Within r2SCAN, gallium dissolved at low concentration in NiPdSi2 (Pmc21) is found to have a ΔH_sol(Ga) of -0.26 eV, a solution enthalpy ΔH_sol of Ga at the solid solubility limit of 0.07 eV and a change in supercell volume due to one Ga atom of 1.7 Å3.
Gallium dissolved at low concentration in FeSi-type CrGe was studied in PBEsol, where its ΔH_sol(Ga) equals 0.32 eV, its solution enthalpy ΔH_sol of Ga at the solid solubility limit equals 0.46 eV, its change in supercell volume due to one Ga atom equals 0.0 Å3 and its excess of the dissolution enthalpy at saturation over its element-referenced value equals 0.14 eV.
Within r2SCAN, gallium dissolved at low concentration in Co21Sn2B6 (Fm-3m) is found to have a ΔH_sol(Ga) of -0.46 eV, a solution enthalpy ΔH_sol of Ga at the solid solubility limit of -0.08 eV and a change in supercell volume due to one Ga atom of 2.2 Å3.
Within r2SCAN, a dilute Ga solute in Co21Al2B6 (Fm-3m) is found to have a ΔH_sol(Ga) of -0.38 eV, a solution enthalpy ΔH_sol of Ga at the solid solubility limit of 0.01 eV and a change in supercell volume due to one Ga atom of 1.6 Å3.
Within r2SCAN, gallium dissolved at low concentration in V3SiC (Cmcm) is found to have a ΔH_sol(Ga) of -0.53 eV, a solution enthalpy ΔH_sol of Ga at the solid solubility limit of 0.09 eV and a change in supercell volume due to one Ga atom of 2.2 Å3.
Gallium dissolved at low concentration in Hf4N3 (R3m) was studied in r2SCAN, where its ΔH_sol(Ga) equals 1.38 eV, its solution enthalpy ΔH_sol of Ga at the solid solubility limit equals 2.45 eV and its change in supercell volume due to one Ga atom equals 0.5 Å3.
Gallium dissolved at low concentration in Ti2Ge3Si (C2221) was studied in r2SCAN, where its ΔH_sol(Ga) equals -0.15 eV, its solution enthalpy ΔH_sol of Ga at the solid solubility limit equals -0.06 eV and its change in supercell volume due to one Ga atom equals 3.4 Å3.
Within r2SCAN, gallium dissolved at low concentration in TiNb5C6 (C2/m) is found to have a ΔH_sol(Ga) of 2.71 eV, a solution enthalpy ΔH_sol of Ga at the solid solubility limit of 2.74 eV and a change in supercell volume due to one Ga atom of 0.9 Å3.
Gallium dissolved at low concentration in V5Co (Cmmm) was studied in r2SCAN, where its ΔH_sol(Ga) equals -0.74 eV, its solution enthalpy ΔH_sol of Ga at the solid solubility limit equals 0.44 eV and its change in supercell volume due to one Ga atom equals 5.2 Å3.
Gallium dissolved at low concentration in CrB-type YGe (Cmcm) was studied in r2SCAN, where its ΔH_sol(Ga) equals -0.54 eV, its solution enthalpy ΔH_sol of Ga at the solid solubility limit equals 0.01 eV and its change in supercell volume due to one Ga atom equals 1.8 Å3.
Within r2SCAN, gallium dissolved at low concentration in MoPt3Si4 (Pnma) is found to have a ΔH_sol(Ga) of -0.69 eV, a solution enthalpy ΔH_sol of Ga at the solid solubility limit of 0.12 eV and a change in supercell volume due to one Ga atom of 1.2 Å3.
Within r2SCAN, gallium dissolved at low concentration in AuCd-type MoIr is found to have a ΔH_sol(Ga) of -0.32 eV, a solution enthalpy ΔH_sol of Ga at the solid solubility limit of 0.25 eV and a change in supercell volume due to one Ga atom of 0.4 Å3.
Gallium dissolved at low concentration in YGe2 (Cmmm) was studied in r2SCAN, where its ΔH_sol(Ga) equals -0.45 eV, its solution enthalpy ΔH_sol of Ga at the solid solubility limit equals -0.30 eV, its change in supercell volume due to one Ga atom equals -2.5 Å3 and its excess of the dissolution enthalpy at saturation over its element-referenced value equals 0.15 eV.
Within r2SCAN, gallium dissolved at low concentration in Co2Ir (Cm) is found to have a ΔH_sol(Ga) of -0.48 eV, a solution enthalpy ΔH_sol of Ga at the solid solubility limit of 0.38 eV and a change in supercell volume due to one Ga atom of 2.5 Å3.
Within r2SCAN, gallium dissolved at low concentration in MgHf5N6 (C2/m) is found to have a ΔH_sol(Ga) of 2.18 eV, a solution enthalpy ΔH_sol of Ga at the solid solubility limit of 2.18 eV and a change in supercell volume due to one Ga atom of -2.6 Å3.
Gallium dissolved at low concentration in hexagonal TaSi2 was studied in r2SCAN, where its ΔH_sol(Ga) equals 0.08 eV, its solution enthalpy ΔH_sol of Ga at the solid solubility limit equals 0.08 eV, its change in supercell volume due to one Ga atom equals 2.7 Å3 and its excess of the dissolution enthalpy at saturation over its element-referenced value equals 0.00 eV.